Computed values

O vacancy with added H near the interface of amorphous HfO$_{2}$ on monolayer WS$_{2}$, 1.1 Å into the amorphous HfO2 from interface 1 by HISS (remark: one site in one model; the defect moves or rebonds away from this site; a lower structure may be missing; the passivant doesn't stay bonded at the defect; not checked against measurements) => E$_{b}$(H) at constant q = +2 (vs. free H atom, E$_{b}$ > 0 means bound) 0.28 eV
N_O-H complex near the a-Al$_{2}$O$_{3}$/a-InGa$_{3}$Zn$_{2}$O$_{8}$ interface, 2.5 Å into the amorphous InGa3Zn2O8 from interface 1 by HSE (remark: one site in one model; includes a wider rearrangement of the stack; not checked against measurements) => E$_{b}$(H) at constant q = 0 (vs. free H atom, E$_{b}$ > 0 means bound) 4.63 eV, energy released on binding a free H atom, with the Fermi level at the conduction-band minimum of amorphous InGa$_{3}$Zn$_{2}$O$_{8}$ 3.42 eV
V_O–H complex near the interface of Al$_{2}$O$_{3}$ with In-terminated InAs(001), 0.4 Å into the amorphous Al2O3 from interface 1, the upper cation-terminated (001) face of InAs against Al2O3 by r²SCAN (remark: one site in one model; not checked against measurements) => E$_{b}$(H) at constant q = 0 (vs. free H atom, E$_{b}$ > 0 means bound) 2.31 eV
H-decorated V_N near the interface between Si$_{3}$N$_{4}$ and the polar GaN surfaces, 5.1 Å into the amorphous Si3N4 from interface 1, the Ga face, (0001), of GaN against Si3N4 by HISS (remark: one site in one model; includes a wider rearrangement of the stack; the carrier is trapped on other atoms nearby; the passivant doesn't stay bonded at the defect; its rebonding leaves an atom further out short of a bond; its depth differs with its charge; not checked against measurements) => E$_{b}$(H) at constant q = +2 (vs. free H atom, E$_{b}$ > 0 means bound) 4.84 eV
O dangling bond (backed by one Si) with added H near the interface of SiO2 on Si(111) (model 2), 0.7 Å into the amorphous SiO2 from interface 2 by HSE (remark: one site in one model; a lower structure may be missing; this method missed its lab check) => E$_{b}$(H) at constant q = 0 (vs. free H atom, E$_{b}$ > 0 means bound) 4.63 eV, hydrogen binding energy referenced to the free atom for a Fermi level at the silicon valence band edge (positive when bound) 4.63 eV, binding energy referenced to a single H atom in vacuum (Fermi level midway between the Si VBM and CBM, positive for exothermic binding) 4.32 eV, dissociation energy to release a free H atom with the Fermi level at the CBM of Si (positive if bound) 3.76 eV
V_O–H complex near the interface of Al$_{2}$O$_{3}$ with As-terminated GaAs(001), 1.8 Å into the amorphous Al2O3 from interface 1, the upper As-terminated (001) face of GaAs against Al2O3 by HSE (remark: one site in one model; not checked against measurements) => E$_{b}$(H) at constant q = -1 (vs. free H atom, E$_{b}$ > 0 means bound) 3.27 eV, binding energy of H in the p-type limit (E$_{F}$ at the GaAs VBM, free-atom reference, positive if bound) 2.41 eV, H binding energy E$_{b}$ (free-atom reference, positive if bound, E$_{F}$ at GaAs midgap) 2.39 eV, hydrogen binding energy referenced to the isolated atom in the n-type limit (Fermi energy at the CBM of GaAs, positive if favorable) 3.01 eV
Ga DB (N_3 back-bonds) with added H near the SiO$_{2}$/GaN(1$\bar{1}$00) interface, 0.7 Å into the GaN from interface 2 by r²SCAN (remark: one site in one model; a lower structure may be missing; not checked against measurements) => H binding energy E$_{b}$ (free-atom reference, positive if bound, E$_{F}$ at GaN midgap) 2.27 eV, hydrogen binding energy referenced to the isolated atom in the n-type limit (Fermi energy at the CBM of GaN, positive if favorable) 3.32 eV
an S vacancy with added H near the interface of h-BN on monolayer MoS2, 1.5 Å into the monolayer MoS2 from interface 1 by HISS (remark: one site in one model; includes a wider rearrangement of the stack; not checked against measurements) => E$_{b}$(H) at constant q = -2 (vs. free H atom, E$_{b}$ > 0 means bound) 2.26 eV
aluminum-vacancy–hydrogen complex near the interface of an amorphous Al$_{2}$O$_{3}$ film on amorphous InGaZnO$_{4}$, 1.8 Å into the amorphous Al2O3 from interface 1 by HISS (remark: one site in one model; not checked against measurements) => E$_{b}$(H) at constant q = -1 (vs. free H atom, E$_{b}$ > 0 means bound) 4.85 eV
N dangling bond + H, backed by two Si, near the interface of Si$_{3}$N$_{4}$ on polar Al$_{0.25}$Ga$_{0.75}$N faces, 2.8 Å into the amorphous Si3N4 from interface 1, the metal face, (0001), of Al0.25Ga0.75N against Si3N4 by r²SCAN (remark: one site in one model; a lower structure may be missing; not checked against measurements) => E$_{b}$(H) at constant q = 0 (vs. free H atom, E$_{b}$ > 0 means bound) 4.71 eV, H binding energy E$_{b}$ (free-atom reference, positive if bound, E$_{F}$ at Al$_{0.25}$Ga$_{0.75}$N midgap) 4.27 eV, hydrogen binding energy referenced to the isolated atom in the n-type limit (Fermi energy at the CBM of Al$_{0.25}$Ga$_{0.75}$N, positive if favorable) 2.82 eV
Al on Ga's site with added H near the interface of amorphous Al2O3 on β-Ga2O3(-201), 7.0 Å into the β-Ga2O3 from interface 1 by r²SCAN (remark: one site in one model; its depth differs with its charge; not checked against measurements) => binding energy (positive if bound) relative to a free H atom (Fermi level at the VBM of β-Ga2O3) 4.46 eV, binding energy (positive if bound) relative to a free H atom (Fermi level at mid-gap of β-Ga2O3) 2.95 eV, binding energy (positive if bound) relative to a free H atom (Fermi level at the CBM of β-Ga2O3) 1.44 eV
C_O-H complex near the a-HfO$_{2}$/a-InGa$_{3}$Zn$_{2}$O$_{8}$ interface, 0.1 Å into the amorphous HfO2 from interface 1 by r²SCAN (remark: one site in one model; not checked against measurements) => E$_{b}$(H) at constant q = -1 (vs. free H atom, E$_{b}$ > 0 means bound) 3.90 eV
N on Si's site with added H near the interface of nitrided SiO2 on 4H-SiC(11-20), 2.3 Å into the 4H-SiC from interface 1 by HSE (remark: one site in one model; includes a wider rearrangement of the stack; the passivant doesn't stay bonded at the defect; its depth differs with its charge; not checked against measurements) => E$_{b}$(H) at constant q = +1 (vs. free H atom, E$_{b}$ > 0 means bound) 2.07 eV, hydrogen binding energy referenced to the isolated atom (ε$_{F}$ = E$_{VBM}$ of 4H-SiC, positive if favorable) 3.39 eV
Si vacancy with added H near the interface of pseudomorphic Si0.75Ge0.25 on Si(001), 3.4 Å into the Si0.75Ge0.25 from interface 1 by HSE (remark: one site in one model; a nearby site is lower; a lower state of another sort isn't counted; not checked against measurements) => E$_{b}$(H) at constant q = 0 (vs. free H atom, E$_{b}$ > 0 means bound) 2.93 eV, E$_{b}$(H) at constant q = -1 (vs. free H atom, E$_{b}$ > 0 means bound) 3.17 eV, binding energy of H in the p-type limit (E$_{F}$ at the Si$_{0.75}$Ge$_{0.25}$ VBM, free-atom reference, positive if bound) 2.93 eV
an O vacancy with added H near the interface of amorphous Al2O3 on amorphous SiO2, 2.6 Å into the amorphous Al2O3 from interface 1 by r²SCAN (remark: one site in one model; includes a wider rearrangement of the stack; a lower structure may be missing; the passivant doesn't stay bonded at the defect; its depth differs with its charge; not checked against measurements) => E$_{b}$(H) at E$_{F}$ = E$_{V}$ of a-Al$_{2}$O$_{3}$ (vs. free H atom, E$_{b}$ > 0 means bound) 3.83 eV
V_O–H pair near the Al$_{2}$O$_{3}$/In$_{0.5}$Ga$_{0.5}$As(001) heterointerface, cation-terminated substrate, 0.1 Å into the In0.5Ga0.5As from interface 1, the upper cation-terminated (001) face of In0.5Ga0.5As against Al2O3 by HISS (remark: one site in one model; the passivant doesn't stay bonded at the defect; not checked against measurements) => E$_{b}$(H) at constant q = +1 (vs. free H atom, E$_{b}$ > 0 means bound) 3.14 eV, E$_{b}$(H) at constant q = 0 (vs. free H atom, E$_{b}$ > 0 means bound) 1.52 eV, E$_{b}$(H) at constant q = -1 (vs. free H atom, E$_{b}$ > 0 means bound) 3.54 eV, binding energy of H in the p-type limit (E$_{F}$ at the In$_{0.5}$Ga$_{0.5}$As VBM, free-atom reference, positive if bound) 2.87 eV, H binding energy E$_{b}$ (free-atom reference, positive if bound, E$_{F}$ at In$_{0.5}$Ga$_{0.5}$As midgap) 2.46 eV, hydrogen binding energy referenced to the isolated atom in the n-type limit (Fermi energy at the CBM of In$_{0.5}$Ga$_{0.5}$As, positive if favorable) 2.04 eV
complex of hydrogen with silicon-site boron close to where Si$_{4}$O$_{5}$N$_{2}$ meets (001)-oriented Si, 1.1 Å into the Si from interface 1 by r²SCAN (remark: one site in one model; includes a wider rearrangement of the stack; not checked against measurements) => E$_{b}$(H) at constant q = +1 (vs. free H atom, E$_{b}$ > 0 means bound) 0.47 eV
P on Si's site with added H near the interface of HfO2/SiO2 on Si(001), 3.1 Å into the Si from interface 1, the upper (001) face of Si against SiO2 by r²SCAN (remark: one site in one model; the passivant doesn't stay bonded at the defect; not checked against measurements) => hydrogen binding energy referenced to the free atom for a Fermi level at the silicon valence band edge (positive when bound) 1.13 eV, binding energy referenced to a single H atom in vacuum (Fermi level midway between the Si VBM and CBM, positive for exothermic binding) 1.51 eV, dissociation energy to release a free H atom with the Fermi level at the CBM of Si (positive if bound) 1.88 eV
oxygen-vacancy–hydrogen complex near the interface of an amorphous ZrO$_{2}$ film on amorphous Al$_{2}$O$_{3}$, 0.1 Å into the amorphous Al2O3 from interface 1 by r²SCAN (remark: one site in one model; the defect moves or rebonds away from this site; includes a wider rearrangement of the stack; not checked against measurements) => E$_{b}$(H) at constant q = +1 (vs. free H atom, E$_{b}$ > 0 means bound) 2.30 eV
N_O-H complex near the a-Al$_{2}$O$_{3}$/a-InGaZn$_{4}$O$_{7}$ interface, 6.4 Å into the amorphous InGaZn4O7 from interface 1 by r²SCAN (remark: one site in one model; a nearby site is lower; a lower state of another sort isn't counted; includes a wider rearrangement of the stack; an unsure charge correction; not checked against measurements) => E$_{b}$(H) at E$_{F}$ = E$_{V}$ of a-InGaZn$_{4}$O$_{7}$ (vs. free H atom, E$_{b}$ > 0 means bound) 4.07 eV
complex of hydrogen with silicon-site phosphorus close to where Al$_{2}$O$_{3}$ meets (001)-oriented Si, 3.2 Å into the Si from interface 1, the upper (001) face of Si against Al2O3 by r²SCAN (remark: one site in one model; includes a wider rearrangement of the stack; not checked against measurements) => E$_{b}$(H) at constant q = +1 (vs. free H atom, E$_{b}$ > 0 means bound) 1.16 eV
C_O-H complex near the a-SiO$_{2}$/a-InGaZnO$_{4}$ interface, 1.2 Å into the amorphous SiO2 from interface 1 by HISS (remark: one site in one model; its depth differs with its charge; not checked against measurements) => E$_{b}$(H) at constant q = +1 (vs. free H atom, E$_{b}$ > 0 means bound) 4.62 eV
H-decorated N vacancy close to the interface of Si$_{3}$N$_{4}$ on Si(001), 0.3 Å into the amorphous Si3N4 from interface 1 by HSE (remark: one site in one model; the defect moves or rebonds away from this site; the passivant doesn't stay bonded at the defect; includes a wider rearrangement of the stack; not checked against measurements) => hydrogen binding energy referenced to the free atom for a Fermi level at the silicon valence band edge (positive when bound) 2.39 eV, binding energy referenced to a single H atom in vacuum (Fermi level midway between the Si VBM and CBM, positive for exothermic binding) 1.83 eV
a Si dangling bond (backed by two Si and one Ge) with added H near the interface of nitrided SiO2 on Si0.75Ge0.25(110) strained to Si, 0.7 Å into the Si0.75Ge0.25 from interface 1 by HISS (remark: one site in one model; a lower structure may be missing; the same calculation in HSE06 missed its lab check) => E$_{b}$(H) at constant q = 0 (vs. free H atom, E$_{b}$ > 0 means bound) 3.49 eV, binding energy of H in the p-type limit (E$_{F}$ at the Si$_{0.75}$Ge$_{0.25}$ VBM, free-atom reference, positive if bound) 3.49 eV, H binding energy E$_{b}$ (free-atom reference, positive if bound, E$_{F}$ at Si$_{0.75}$Ge$_{0.25}$ midgap) 3.49 eV, hydrogen binding energy referenced to the isolated atom in the n-type limit (Fermi energy at the CBM of Si$_{0.75}$Ge$_{0.25}$, positive if favorable) 3.35 eV